DFT results

When the point defect V_Mg in ordered Mg0.75Zn0.25O in Cmmm (Wyckoff site 2a, x = 0, y = 0, z = 0) is calculated with r2SCAN with HSE06 band edges, the PL band width W(300 K) for electron capture by the -1 state is 0.63 eV.
We ran r2SCAN+rVV10 with HSE06 band edges on interstitial H in Ca4Bi2O in I4/mmm (in the growth that favours it most) and found that its E_f(q = +1, EF = E_VBM) is 1.39 eV and its E_f(q = -1, EF = E_VBM) is 1.97 eV.
We ran HSE06 on a learned potential's paths on nickel vacancy migration in Ni2SiO4 in Pnma (ion charge: 2, path: the easiest) and found that its migration energy is 1.01 eV.
We ran DFT-HSE06 on the Gd2Si2O7 (1 0 -1) surface in P21/c (O termination above O, O and O, from the bulk band edges) and found that its conduction band minimum below the vacuum level is 2.05 eV.
We ran DFT-r2SCAN on the In11Ni6La5 (1 1 0) surface in Cmmm (a half layer of In termination above La and Ni) and found that its E_surf is 1.13 J/m^2.
We ran r2SCAN+U on the neutral point defect V_Mn in Mn2Nd2BaO7 in I4/mmm (manganese chemical potential at its upper limit) and found that its defect formation enthalpy ΔHf is 2.91 eV.
We ran DFT-r2SCAN on the Ca5Ge3 (1 0 1) surface in I4/mcm (Ca termination above Ca and Ge and, on the other side, Ca termination above Ge) and found that its average surface formation energy is 0.88 J/m^2 and its mean direction-averaged surface stress (tensile positive) is 0.6 N/m.
When the BaTeO4 (0 0 1) surface in P21/c (O termination above Ba, from the bulk band edges) is calculated with DFT-r2SCAN, the conduction band minimum below the vacuum level is 2.51 eV.